First-principles data

[DFT (r2SCAN)] PtCoY2Si4 (No. 38): Y 4d orbital occupancy per atom = 2.2, mean energy of the filled yttrium 4d states measured from the Fermi level = -2.87 eV, Co 3d orbital occupancy per atom = 8.1, mean energy of the filled cobalt 3d states measured from the Fermi level = -1.90 eV, Pt 5d orbital occupancy per atom = 8.9, mean energy of the filled platinum 5d states measured from the Fermi level = -4.78 eV
[r²SCAN+U] Mn2MgF6 (No. 136): Mn 3d orbital occupancy per atom = 5.1, centroid of the occupied Mn 3d PDOS (E_VBM = 0) = -1.71 eV, F 2p orbital occupancy per atom = 5.8, centroid of the occupied F 2p PDOS (E_VBM = 0) = -4.44 eV